Computed values

pristine MgO (100) facet, surface Mg atom (bonded to 5 O, and to O of the adsorbate; 0.2 Å above the adsorbate-free surface's top heavy atom; one of 2 alike) beside intact adsorbed HCOOH, surface concentration Γ = 0.71 nm⁻² by HSE06 ΔSCF on r²SCAN+rVV10 geometries (remark: at best metastable, as a reacted form is lower) => core-level Mg 2p3/2 binding-energy shift (relative to the substrate's own line) 0.52 eV
amorphous InGaZnO4 with 6.9 OH groups/nm², Mg atom (bonded to 5 O of the surface) of the adsorbed product of the step O-H* + O-Mg(C5H5)* → (O)2Mg* + CpH (earlier: MgCp2 binds at O-H and loses Cp as CpH), surface concentration Γ = 0.86 nm⁻² by PBEsol ΔSCF on r²SCAN+rVV10 geometries (remark: not checked against measurements; one small patch, and a learned potential made the glass; the surface is metastable, as it has a lower form; the product may have lower forms) => core-level Mg 2p3/2 binding-energy shift (relative to Mg bonded to 10 C in gaseous MgCp2) -1.56 eV
gaseous bis(N,N'-diisopropylacetamidinato)magnesium (Mg(iPr-amd)2), Mg atom (bonded to 4 N), isolated-molecule calculation by PBEsol ΔSCF on r²SCAN+rVV10 geometries (remark: its lab check passed, but lacked some of these elements) => core-level Mg 2p3/2 binding-energy shift (relative to Mg bonded to 10 C in gaseous MgCp2) -1.80 eV
NiSi(010) (clean surface, Pnma indexing, b = shortest axis), Mg atom (bonded to 5 C, and to 2 Ni and Si of the surface) of intact adsorbed MgCp2, surface concentration Γ = 0.89 nm⁻² by PBEsol ΔSCF on r²SCAN+rVV10 geometries (remark: not checked against measurements; the thin slab distorts; the surface is metastable, as it has a lower form; partly dissociated, with a bond stretched by over 18%; at best metastable, as a reacted form is lower) => core-level Mg 2p3/2 binding-energy shift (relative to Mg bonded to 10 C in gaseous MgCp2, after adding the adsorbate-free surface's work function) -1.46 eV
dried amorphous SiO2, with strained, exposed Si and 1.4 free OH per nm², Mg atom (in C5H5Mg; bonded to 5 C, and to O of the surface) of reacted MgCp2 (split into C5H5Mg (on O) and C5H5 (on Si)), coverage 0.69 per nm² by PBEsol ΔSCF on r²SCAN+rVV10 geometries (remark: not checked against measurements; one small patch, and a learned potential made the glass; the surface is metastable, as it has a lower form; other products may be lower) => core-level Mg 2p3/2 binding-energy shift (relative to Mg bonded to 10 C in gaseous MgCp2) 0.45 eV